Formula	Symmetry	Functional	Result
Mn3Pd3Ge2As	P-62m	r2SCAN meta-GGA	root-mean-square Fermi speed ⟨v_F²⟩^(1/2) 4.18 10⁵ m/s; difference in squared plasma frequency (majority spin minus minority spin) 9.1 eV²
Fe2PtCu	P4/mmm	r2SCAN meta-GGA	root-mean-square Fermi speed ⟨v_F²⟩^(1/2) 6.34 10⁵ m/s
Fe2BeSi	I4/mmm	r2SCAN meta-GGA	root-mean-square Fermi speed ⟨v_F²⟩^(1/2) 4.64 10⁵ m/s
V4Ga3Al9	Pmm2	r2SCAN meta-GGA	root-mean-square Fermi speed ⟨v_F²⟩^(1/2) 1.79 10⁵ m/s
Ti3Fe4Zn	Im-3m	r2SCAN meta-GGA	root-mean-square Fermi speed ⟨v_F²⟩^(1/2) 4.14 10⁵ m/s; difference in squared plasma frequency (majority spin minus minority spin) 13.3 eV²
Na2NiRuAs2	P4/nmm	r2SCAN meta-GGA	root-mean-square Fermi speed ⟨v_F²⟩^(1/2) 3.97 10⁵ m/s; intermediate plasma frequency ωp normalized to the smallest ωp 12.4
InNbS2	P-6m2	r2SCAN meta-GGA	root-mean-square Fermi speed ⟨v_F²⟩^(1/2) 4.59 10⁵ m/s
Y4Pt3Si	Pmc21	r2SCAN meta-GGA	root-mean-square Fermi speed ⟨v_F²⟩^(1/2) 2.40 10⁵ m/s
Y2Ir2AlGe3	Immm	r2SCAN meta-GGA	root-mean-square Fermi speed ⟨v_F²⟩^(1/2) 4.29 10⁵ m/s
Cu2MnSb	R-3m	r2SCAN meta-GGA	root-mean-square Fermi speed ⟨v_F²⟩^(1/2) 6.47 10⁵ m/s
HfTiSn	P63/mmc	r2SCAN meta-GGA	root-mean-square Fermi speed ⟨v_F²⟩^(1/2) 2.62 10⁵ m/s
SrAg4Cd	P-6m2	r2SCAN meta-GGA	root-mean-square Fermi speed ⟨v_F²⟩^(1/2) 8.94 10⁵ m/s
SrIrB	Cmce	r2SCAN meta-GGA	root-mean-square Fermi speed ⟨v_F²⟩^(1/2) 4.11 10⁵ m/s
LiW3O9	P4/mmm	r2SCAN meta-GGA	root-mean-square Fermi speed ⟨v_F²⟩^(1/2) 7.48 10⁵ m/s
Mo5Ge3	I4/mcm	r2SCAN meta-GGA	root-mean-square Fermi speed ⟨v_F²⟩^(1/2) 3.27 10⁵ m/s
La2Ni12P5	P21/m	r2SCAN meta-GGA	root-mean-square Fermi speed ⟨v_F²⟩^(1/2) 1.59 10⁵ m/s